First-principles data

Formula	Space group	Method	Result
monoclinic HfSeS	P2/m	rVV10	highest zone-centre vibration of the computed cell 299.9 cm⁻¹; energy of mixing from HfS2 and HfSe2 in the P-3m1 structure 3.484 meV/atom
CsRbK2S2	P4mm	DFT-PBEsol	highest zone-centre vibration of the computed cell 191.7 cm⁻¹
tetragonal NbMo₂W	P4/mmm	PET-MAD-S 1.6 (machine-learned potential)	highest zone-centre vibration of the computed cell 235.7 cm⁻¹; energy of mixing from NbW3 and NbMo3 in the P4/mmm structure -27.53 meV/atom
Ca2MgTe3	Cmcm	PET-OMAD-S (machine-learned potential)	highest zone-centre vibration of the computed cell 240.7 cm⁻¹
tetragonal Y₂AsN	P4/mmm	DFT-PBEsol	highest zone-centre vibration of the computed cell 294.5 cm⁻¹
cubic Cu₈SeO₃	F4̄3m	vdW-DF3-opt1	highest zone-centre vibration of the computed cell 727.8 cm⁻¹
Na2ThBr5Cl	Cm	r²SCAN+D3(BJ)-ATM	highest zone-centre vibration of the computed cell 254.4 cm⁻¹; energy of mixing from Na2ThBr6 and Na2ThCl6 in the P-31m structure 1.007 meV/atom
rhombohedral ordered Mo₀.₇₅W₀.₂₅Se₃	R3̄	GFN1-xTB (tight binding)	highest zone-centre vibration of the computed cell 255.3 cm⁻¹; energy of mixing from WSe3 and MoSe3 in the Im-3 structure -6.095 meV/atom
cubic MgS	F4̄3m	DFT-PBEsol	highest zone-centre vibration of the computed cell 339.5 cm⁻¹
tetragonal SbAsO₄	I4₁/a	PBEsol0	highest zone-centre vibration of the computed cell 829.9 cm⁻¹
ZnAt2	P-3m1	rev-vdW-DF2	highest zone-centre vibration of the computed cell 108.7 cm⁻¹
PdGeS4	P-1	PET-OMAD-S+D3(BJ) (machine-learned potential)	highest zone-centre vibration of the computed cell 353.7 cm⁻¹